First-principles data

* Os4Mo4V3Ta5 (P-43m): r2SCAN density ρ 14.81 g/cm³, nearest-neighbor distance averaged over all atoms 2.702 angstrom, lattice parameter a 6.274 angstrom, mean separation ⟨d⟩ between tantalum and its 8 closest neighbors 2.722 angstrom, mean separation ⟨d⟩ between vanadium and its 8 closest neighbors 2.709 angstrom
* ordered Na0.5Li0.5HSe (Pnn2): PBEsol density ρ 2.436 g/cm³, nearest-neighbor distance averaged over all atoms 1.913 angstrom, lattice parameter a 5.934 angstrom, b lattice parameter 7.115 angstrom, c-axis lattice parameter 6.132 angstrom, mean separation ⟨d⟩ between lithium and its 4 closest neighbors 2.779 angstrom
* Pt3Pd3FeCr (Amm2): r2SCAN density ρ 14.32 g/cm³, nearest-neighbor distance averaged over all atoms 2.726 angstrom, lattice parameter a 3.891 angstrom, b lattice parameter 7.753 angstrom, c-axis lattice parameter 7.780 angstrom, mean separation ⟨d⟩ between platinum and its 12 closest neighbors 2.747 angstrom
* PbFe (P6/mmm): PBEsol density ρ 11.41 g/cm³, nearest-neighbor distance averaged over all atoms 2.716 angstrom, lattice parameter a 5.379 angstrom, c-axis lattice parameter 4.583 angstrom, mean separation ⟨d⟩ between lead and its 6 closest neighbors 2.742 angstrom
* zircon-type scandium orthoarsenate (I4_1/amd): HSE06 density ρ 4.385 g/cm³, nearest-neighbor distance averaged over all atoms 1.764 angstrom, lattice parameter a 6.742 angstrom, c-axis lattice parameter 6.128 angstrom, mean separation ⟨d⟩ between arsenic and its 4 closest neighbors 1.686 angstrom [experiment: a = 6.72, c = 6.112 Å (zircon type)]
* Ni4Co4Pt5Fe3Pd4 (I4mm): PBEsol density ρ 13.36 g/cm³, nearest-neighbor distance averaged over all atoms 2.568 angstrom, lattice parameter a 3.714 angstrom, c-axis lattice parameter 36.73 angstrom, mean separation ⟨d⟩ between iron and its 8 closest neighbors 2.557 angstrom, mean separation ⟨d⟩ between platinum and its 8 closest neighbors 2.582 angstrom
* Rh5Co3Cr (Imm2): r2SCAN density ρ 10.57 g/cm³, nearest-neighbor distance averaged over all atoms 2.592 angstrom, lattice parameter a 3.658 angstrom, b lattice parameter 8.035 angstrom, c-axis lattice parameter 7.944 angstrom, mean separation ⟨d⟩ between rhodium and its 12 closest neighbors 2.642 angstrom
* ordered ZnAl0.5Ga1.5Se2S2 (P222): PBEsol density ρ 4.425 g/cm³, nearest-neighbor distance averaged over all atoms 2.350 angstrom, lattice parameter a 5.288 angstrom, b lattice parameter 5.301 angstrom, c-axis lattice parameter 10.86 angstrom, mean separation ⟨d⟩ between gallium and its 4 closest neighbors 2.377 angstrom
* ordered PdPtNi2Si0.5Ge1.5 (Pm): r2SCAN density ρ 11.26 g/cm³, nearest-neighbor distance averaged over all atoms 2.362 angstrom, lattice parameter a 6.154 angstrom, b lattice parameter 3.607 angstrom, c-axis lattice parameter 7.197 angstrom, β (conventional cell) 90.20 °
* Al3Ga2BSb4As2 (Cm): r2SCAN density ρ 4.780 g/cm³, nearest-neighbor distance averaged over all atoms 2.439 angstrom, lattice parameter a 21.42 angstrom, b lattice parameter 4.136 angstrom, c-axis lattice parameter 7.206 angstrom, β (conventional cell) 109.1 °
* Sn2Au5Co (Pm): PBEsol density ρ 14.48 g/cm³, nearest-neighbor distance averaged over all atoms 2.657 angstrom, mean separation ⟨d⟩ between tin and its 12 closest neighbors 3.077 angstrom
* Zr6SnGeSi2 (Amm2): r2SCAN density ρ 6.623 g/cm³, nearest-neighbor distance averaged over all atoms 2.716 angstrom, lattice parameter a 3.737 angstrom, b lattice parameter 10.31 angstrom, c-axis lattice parameter 10.34 angstrom, mean separation ⟨d⟩ between germanium and its 9 closest neighbors 2.849 angstrom
* ordered PdSi0.5Ge0.5Se3 (Cm): r2SCAN+rVV10 density ρ 5.395 g/cm³, nearest-neighbor distance averaged over all atoms 2.356 angstrom, lattice parameter a 14.69 angstrom, b lattice parameter 3.610 angstrom, c-axis lattice parameter 9.491 angstrom, β (conventional cell) 105.6 °
* Ba4PBr5 (Immm): HSE06 density ρ 4.051 g/cm³, nearest-neighbor distance averaged over all atoms 3.244 angstrom, lattice parameter a 4.871 angstrom, b lattice parameter 8.869 angstrom, c-axis lattice parameter 18.59 angstrom, mean separation ⟨d⟩ between barium and its 6 closest neighbors 3.298 angstrom
* MgSrBaSi2O7 (P2_1): HSE06 density ρ 3.969 g/cm³, nearest-neighbor distance averaged over all atoms 1.815 angstrom, lattice parameter a 5.289 angstrom, b lattice parameter 8.128 angstrom, c-axis lattice parameter 8.125 angstrom, β (conventional cell) 90.82 °
* Hf4NiPd7Sn4 (P-43m): r2SCAN density ρ 11.92 g/cm³, nearest-neighbor distance averaged over all atoms 2.800 angstrom, lattice parameter a 6.523 angstrom, mean separation ⟨d⟩ between palladium and its 8 closest neighbors 2.832 angstrom, mean separation ⟨d⟩ between nickel and its 8 closest neighbors 2.779 angstrom